Simulation summary

crystal; space group; system; theory; average DOS within approximately ±0.2 eV of the Fermi level [states/eV per atom]
FeB-type HfSi; Pnma; +1.5% biaxial strain in the (001) plane; DFT (LDA); 0.224